Q: What does PBEsol give for a neutral Mg-on-Al antisite in MgInAlO4 in No. 160 (28-atom supercell)?
A: The calculated widest DOS gap near the Fermi level EF is 2.700 eV and the calculated highest occupied to lowest unoccupied eigenvalue gap is 0.000 eV.

Q: What does PBEsol give for Pb substituting for Al (site 2 of 2) in ScAlN2 in C2/m (1 in 6) (remark: doubtful: it includes the strain energy of another functional's geometry)?
A: The energy of substitution is 6.3 eV.

Q: What does PBE+D3(BJ) give for a two-dimensional structure of ZrSnS2Se2 in No. 6 (1L)?
A: The formation energy per atom is -0.8 eV/atom.

Task: estimate the PET-OMAD-S (machine-learned potential) result for NbW3Se3S5 in No. 6 (remark: doubtful: it includes the strain energy of another functional's geometry).
Answer: formation energy referenced to the Pm phases of NbW3Se8 and NbW3S8 -4.409 meV per atom

Task: estimate the PBE result for F substituting for O (next to 1 Ga) in ZnTlGaO4 in No. 160 (1-in-16 replacement).
Answer: calculated highest occupied to lowest unoccupied eigenvalue gap 0.000 eV

Q: What does LDA give for rock-salt lithium chloride(110) (d_slab = 5.4 Å)?
A: The ionization potential is 6.5 eV.

Task: estimate the PBEsol result for HfMoN2(11-20) in No. 187 (d_slab = 8.9 Å).
Answer: work function 4.0 eV

Q: What does r2SCAN give for LaOBiTe2(110) in No. 129 (d_slab = 8.5 Å)?
A: The ionization potential is 4.5 eV.